r²SCAN+rVV10 predicts that monoclinic (P21/c) ZrO2 with Sr on 3.12% of the cation sites and compensating vacancies on 1.56% of the O sites (clamped to the polar phase's (001) plane at +3% biaxial strain, in its own lowest orientation, one quasi-random Zr31SrO63 cell) has an average volume per cation of 35.89 Å³ and an average biaxial film stress σ_f (compressive negative) of 3.3 GPa. r²SCAN+rVV10 predicts that La-doped polar orthorhombic ZrO₂ (Pca2₁) with La on 12.5% of cation sites, compensating vacancies on 3.12% of O sites, and the dopants filling adjacent cation planes normal to b in turn (supercell of Zr₂₈La₄O₆₂, σ_ij = 0 for all components) has an average volume per cation of 35.22 Å³ and an average polar distortion amplitude per anion, measured from the fluorite positions of 0.241 Å. r²SCAN+rVV10 predicts that polar orthorhombic (Pca21) Hf0.5Zr0.5O2 with V on 6.25% of the cation sites and N on 3.12% of the anion sites (stress-free, one quasi-random Hf15Zr15V2O62N2 cell, uniform polarization reversal through the tetragonal structure) has a volume per cation site at the transition state of 33.64 Å³ and a computed band gap (at the transition state) of 2.4 eV. r²SCAN+rVV10 gives Al₀.₇₅Sc₀.₂₅N, layered hexagonal, buckling suppressed by constraint, La dopant on 16.7% of cation sites (fully relaxed, single Al₂₈Sc₁₂La₈N₄₈ SQS) an average volume per cation of 24.86 Å³ and a c/a ratio of 1.273. r²SCAN+rVV10 predicts that AlN (wurtzite), Mg content 25% and Ta content 12.5% of cation sites (Al₃₀Mg₁₂Ta₆N₄₈ SQS (one configuration), (0001) film strained biaxially by 0%, homogeneous +P to -P or reverse switching through the layered hexagonal structure) has a volume per cation site at the transition state of 20.02 Å³, a transition-state c/a ratio of 1.388 and a computed band gap (at the transition state) of 0.9 eV. r²SCAN+rVV10 gives the polar o-phase of ZrO₂ (Pca2₁) ((101) epitaxial film, in-plane biaxial strain -3%) an average volume per cation of 32.78 Å³, an average polar distortion amplitude per anion, measured from the fluorite positions of 0.314 Å and an average biaxial film stress σ_f (compressive negative) of -12.6 GPa. r²SCAN+rVV10 predicts that Al₀.₆₇Sc₀.₃₃N (wurtzite), In content 2.08% of cation sites (fully relaxed, single Al₃₁Sc₁₆InN₄₈ SQS) has an average volume per cation of 23.21 Å³, a c/a ratio of 1.534 and a mean wurtzite u value of 0.3944. r²SCAN+rVV10 gives w-GaN ((0001) epitaxial film, biaxial strain of +3%, spatially uniform P reversal passing through hexagonal BN-like layers) a volume per cation site at the transition state of 22.14 Å³, a transition-state c/a ratio of 1.459 and a computed band gap (at the transition state) of 2.0 eV. r²SCAN+rVV10 gives AlN (wurtzite), Mg content 25% and Zr content 25% of cation sites (zero stress, single Al₂₄Mg₁₂Zr₁₂N₄₈ SQS, lowest-energy unconstrained switching path found, 48 f.u. reversed) a volume per cation site at the transition state of 23.10 Å³, a transition-state c/a ratio of 1.273 and a computed band gap (at the transition state) of 1.3 eV. r²SCAN+rVV10 predicts that polar orthorhombic (Pca21) Hf0.5Zr0.5O2 with Ge on 6.25% of the cation sites ((001) film at 0% biaxial strain, one quasi-random Hf15Zr15Ge2O64 cell, uniform polarization reversal with oxygen crossing the cation planes, through Pbcm) has a volume per cation site at the transition state of 32.56 Å³ and a computed band gap (at the transition state) of 4.0 eV. r²SCAN+rVV10 predicts that the antipolar Pbca phase of Hf₀.₅Zr₀.₅O₂ with 6.25% Ti substitution on the cation sublattice (epitaxial constraint: polar phase (001), biaxial strain 0%, orientation of lowest energy for this phase, 1 SQS, Hf₁₅Zr₁₅Ti₂O₆₄) has an average volume per cation of 32.85 Å³ and an average biaxial film stress σ_f (compressive negative) of -0.4 GPa. r²SCAN+rVV10 predicts that polar orthorhombic (Pca21) ZrO2 with Sc on 3.12% of the cation sites and Ta on 3.12% of the cation sites (stress-free, one quasi-random Zr30ScTaO64 cell) has an average volume per cation of 33.76 Å³ and an average polar distortion amplitude per anion, measured from the fluorite positions of 0.288 Å.